| formula | space group | case | functional | remark | result | experiment |
|---|---|---|---|---|---|---|
| orthorhombic MgAuO2 | No. 65 | 600 K | r2SCAN | - | phonon frequency at 50% of cumulative κ_lat (grain size 100 nm) 99 cm-1; phonon frequency at 90% of cumulative κ_lat (grain size 100 nm) 305 cm-1 | - |
| hexagonal SrPdP | No. 194 | - | r2SCAN | - | Δa/a (%) per 1% ΔV/V 0.24; percent expansion of the c axis for 1% volume expansion 0.53 | - |
| monoclinic indium sesquiselenide | No. 9 | 600 K | r²SCAN+rVV10 | - | κL,a 1.2 W/(m·K); b-axis lattice thermal conductivity 0.84 W/(m·K); lattice thermal conductivity κl in the c direction 1.2 W/(m·K) | - |
| rhombohedral KTbS2 | No. 166 | - | r²SCAN+rVV10 and r²SCAN | - | ⟨ħω_LO⟩ 36 meV | - |
| rhombohedral NaNdS2 | No. 166 | positive charge carriers (holes) | HSE06 | - | Seebeck coefficient at 900 K and a carrier concentration of 1e+18 cm⁻³ 785 μV K⁻¹; Seebeck coefficient at 900 K and a carrier concentration of 1e+19 cm⁻³ 586 μV K⁻¹; Seebeck coefficient at 900 K and a carrier concentration of 1e+20 cm⁻³ 389 μV K⁻¹; Seebeck coefficient at 900 K and a carrier concentration of 1e+21 cm⁻³ 200 μV K⁻¹ | - |
| Mg14NiVO16 | P4/mmm | at 600 K | r²SCAN+U | - | κL,a 15 W/(m·K); b-axis lattice thermal conductivity 15 W/(m·K); lattice thermal conductivity κl in the c direction 16 W/(m·K) | - |
| Ba2RhTaO6 | P63/mmc | - | r2SCAN | - | static dielectric constant κ 24.7 | - |
| tetragonal thorium oxide sulfide | No. 129 | - | r2SCAN | - | maximum polar LO phonon wavenumber 580 cm-1 | - |
| Y2WO6 | P42/mnm | at 300 K | r2SCAN | - | frequency at 50% cumulative lattice thermal conductivity 64 cm-1; frequency at 90% cumulative lattice thermal conductivity 184 cm-1 | - |
| Zn2SiSe4 | I-42m | at 300 K | r2SCAN | - | lattice thermal conductivity κL of an individual 100 nm crystallite along the a axis 3.1 W/(m·K); b-axis κph within one 100 nm crystallite 3.1 W/(m·K); lattice contribution to the thermal conductivity along c within one grain of size 100 nm 5.0 W/(m·K) | - |
| orthorhombic YFO | No. 62 | 600 K | r²SCAN+U | - | lattice thermal conductivity κL of an individual 100 nm crystallite along the a axis 2.5 W/(m·K); b-axis κph within one 100 nm crystallite 2.6 W/(m·K); lattice contribution to the thermal conductivity along c within one grain of size 100 nm 2.6 W/(m·K) | - |
| kyanite (Al2SiO5) | - | - | r2SCAN | - | ε∞ 2.92; ionic dielectric constant 5.15; optical index n 1.71; optical birefringence 0.014; below-gap reflectance 0.069; electronic polarizability 6.85 Å³ per formula unit | refractive index 1.722 (kyanite, triclinic, at 589 nm, single value for biaxial crystal), size of the birefringence 0.0165 (kyanite, single crystal, average value for the natural mineral) |
| diamond cubic elemental tin | - | - | r2SCAN | - | Sn–Sn nearest-neighbor distance 2.84 Å | - |
| tetragonal Sc2O2Te | No. 139 | - | r2SCAN | - | static dielectric constant κ 54.0 | - |
| triclinic LaCuW2O8 | No. 2 | n-type conduction | HSE06+SOC | - | Seebeck coefficient at 600 K and a carrier concentration of 1e+18 cm⁻³ -699 μV K⁻¹; Seebeck coefficient at 600 K and a carrier concentration of 1e+19 cm⁻³ -500 μV K⁻¹; Seebeck coefficient at 600 K and a carrier concentration of 1e+20 cm⁻³ -303 μV K⁻¹; Seebeck coefficient at 600 K and a carrier concentration of 1e+21 cm⁻³ -119 μV K⁻¹ | - |
| triclinic cupric tungstate | No. 2 | - | r2SCAN | - | Cu-projected mean phonon frequency 212 cm-1; W-projected mean phonon frequency 197 cm-1; O-projected mean phonon frequency 471 cm-1 | - |
| hexagonal zinc telluride | No. 186 | n-type conduction | r²SCAN+SOC | - | Seebeck coefficient at 300 K and a carrier concentration of 1e+18 cm⁻³ -220 μV K⁻¹; Seebeck coefficient at 300 K and a carrier concentration of 1e+19 cm⁻³ -78 μV K⁻¹; Seebeck coefficient at 300 K and a carrier concentration of 1e+20 cm⁻³ -60 μV K⁻¹ | - |
| tetragonal dizinc stannate | No. 91 | - | r2SCAN | signs depend on the cell's orientation | piezo coefficient d14 0.7 pC/N | - |
| monoclinic CaZnAs | No. 12 | n-type conduction | r²SCAN+SOC | The undoped crystal's own electrons and holes change the coefficient by 10 μV/K or more up to 10¹⁸ per cm³ at 600 K and up to 10¹⁹ at 900 K, and the second set's often at heavier doping and lower temperature too. Those values hang on the gap, and on giving electrons and holes the same relaxation time. r2SCAN usually makes a gap too narrow. HSE06 gives these bands a gap of 0.77 eV | Seebeck coefficient at 600 K and a carrier concentration of 1e+18 cm⁻³ -527 μV K⁻¹; Seebeck coefficient at 600 K and a carrier concentration of 1e+19 cm⁻³ -355 μV K⁻¹; Seebeck coefficient at 600 K and a carrier concentration of 1e+20 cm⁻³ -194 μV K⁻¹; Seebeck coefficient at 600 K and a carrier concentration of 1e+21 cm⁻³ -119 μV K⁻¹ | - |
| BaAu2SiTe4 | I222 | - | r²SCAN+rVV10 | - | Ba-projected mean phonon frequency 66 cm-1; Au-projected mean phonon frequency 64 cm-1; Si-projected mean phonon frequency 319 cm-1; Te-projected mean phonon frequency 105 cm-1 | - |
| cubic Y3Bi5O12 | No. 217 | 300 K | r2SCAN | - | cubic anharmonicity of the forces at classical thermal amplitudes as a percentage of the harmonic term 16; Γ_4ph as a percentage of Γ_total for heat-carrying phonons 8; percentage of lattice thermal conductivity from wave-like tunnelling 38 | - |
| monoclinic SrCaGeS4 | No. 11 | - | r2SCAN | has imaginary modes; without LO-TO splitting | maximum zone-center phonon frequency (no LO-TO splitting) 428 cm-1 | - |
| tetragonal CaAu2F8 | No. 124 | - | HSE06 | - | ε∞ 2.32; optical index n 1.52; optical birefringence 0.049; below-gap reflectance 0.043; electronic polarizability 12.9 Å³ per formula unit | - |
| T′-La2CuO4 | I4/mmm | - | r2SCAN | - | La root mean square displacement (1D RMSD) at 298 K 0.066 Å; Cu root mean square displacement (1D RMSD) at 298 K 0.071 Å; O root mean square displacement (1D RMSD) at 298 K 0.086 Å | - |
| orthorhombic Ag2ZnScF7 | No. 44 | positive charge carriers (holes) | HSE06+SOC | The holes are so heavy that they may hop rather than move in bands, which the calculation assumes | peak thermoelectric power factor per relaxation time at 300 K 4.4 ×10¹⁰ W/(m K² s); peak thermoelectric power factor per relaxation time at 600 K 3.4 ×10¹⁰ W/(m K² s); peak thermoelectric power factor per relaxation time at 900 K 2.6 ×10¹⁰ W/(m K² s) | - |
| trigonal SrRuIrO6 | No. 149 | 600 K | r2SCAN | - | frequency at 50% cumulative lattice thermal conductivity 62 cm-1; frequency at 90% cumulative lattice thermal conductivity 168 cm-1 | - |
| CsGa7 | R-3m | - | r²SCAN+SOC | The undoped crystal's own electrons and holes change the coefficient by 10 μV/K or more up to 10²⁰ per cm³ at 300 K, up to 10²⁰ at 600 K and up to 10²⁰ at 900 K, and the second set's often at heavier doping and lower temperature too. Those values, of which some even have their sign reversed, hang on the overlap, and on giving electrons and holes the same relaxation time. r2SCAN can close a real gap. HSE06 gives these bands no gap | thermoelectric power of the undoped crystal parallel to the a axis at 300 K -26 μV K⁻¹; thermoelectric power of the undoped crystal parallel to the a axis at 600 K -40 μV K⁻¹; thermoelectric power of the undoped crystal parallel to the a axis at 900 K -46 μV K⁻¹; Seebeck coefficient along c at zero doping and T = 300 K -57 μV K⁻¹; Seebeck coefficient along c at zero doping and T = 600 K -101 μV K⁻¹; Seebeck coefficient along c at zero doping and T = 900 K -130 μV K⁻¹ | - |
| cubic Yb2RuH6 | No. 225 | - | r2SCAN | - | vibrational Helmholtz free energy at 50 K 136 meV atom⁻¹; vibrational Helmholtz free energy at 100 K 134 meV atom⁻¹; vibrational Helmholtz free energy at 200 K 125 meV atom⁻¹; vibrational Helmholtz free energy at 298 K 111 meV atom⁻¹; vibrational Helmholtz free energy at 600 K 42 meV atom⁻¹; vibrational Helmholtz free energy at 1000 K -92 meV atom⁻¹ | - |
| cubic Ba2HfSnO6 | No. 225 | - | r2SCAN | - | electron Fröhlich coupling constant 1.79; polaron binding energy for electrons 116 meV; polaron-renormalized electron effective mass 0.53 m₀; Frohlich coupling strength for holes 3.93; binding energy of the hole polaron 263 meV; effective mass of the hole polaron 5.1 m₀ | - |
| Mg2SiO4 | Fddd | - | r2SCAN | - | cv at 298 K 0.849 J/g·K | - |
| Sr2BN2F | Pnma | - | r2SCAN | - | 1D RMS atomic displacement (B, 0 K) 5.9 pm; 1D RMS atomic displacement (B, 300 K) 9.1 pm; 1D RMS atomic displacement (N, 0 K) 6.5 pm; 1D RMS atomic displacement (N, 300 K) 11.0 pm; 1D RMS atomic displacement (F, 0 K) 6.4 pm; 1D RMS atomic displacement (F, 300 K) 10.7 pm | - |
| triclinic DyWO4Br | No. 2 | - | r2SCAN | - | wavenumber of the most intense infrared band 745 cm-1; integrated molar absorption coefficient of the strongest IR band 1246 km/mol; total IR intensity 5091 km/mol; maximum polar LO phonon wavenumber 1000 cm-1 | - |